r²SCAN predicts that aluminum nitride (AlN) (#186) (wurtzite, (11-20)[0001] shear, all other stress components relaxed) has a relative change in shear-plane spacing at 1.4% shear strain of 0.0 %, a relative change in shear-plane spacing at 3.5% shear strain of -0.1 %, a relative change in shear-plane spacing at 7% shear strain of -0.3 %, a relative change in shear-plane spacing at 10.5% shear strain of -0.6 %, a relative change in shear-plane spacing at 14% shear strain of -1.1 % and a relative change in shear-plane spacing at 17.5% shear strain of -1.8 %. r²SCAN predicts that an ordered alloy with Se on 1 of 16 Si sites in Si (Fd-3m) (neutral Si15Se cell of symmetry F-43m, in shear on (111) along [11-2], other stresses relaxed) has a relative change in shear-plane spacing at 1.4% shear strain of 0.0 %, a relative change in shear-plane spacing at 3.5% shear strain of 0.1 %, a relative change in shear-plane spacing at 7% shear strain of 0.3 %, a relative change in shear-plane spacing at 10.5% shear strain of 0.5 %, a relative change in shear-plane spacing at 14% shear strain of 0.7 % and a relative change in shear-plane spacing at 17.5% shear strain of 0.8 %. r²SCAN gives indium phosphide (InP) (#216) (sheared along [110] on (001), cell otherwise free to relax) a relative change in shear-plane spacing at 1.4% shear strain of 0.0 %, a relative change in shear-plane spacing at 3.5% shear strain of 0.1 %, a relative change in shear-plane spacing at 7% shear strain of 0.5 %, a relative change in shear-plane spacing at 10.5% shear strain of 1.0 %, a relative change in shear-plane spacing at 14% shear strain of 1.7 % and a relative change in shear-plane spacing at 17.5% shear strain of 2.6 %.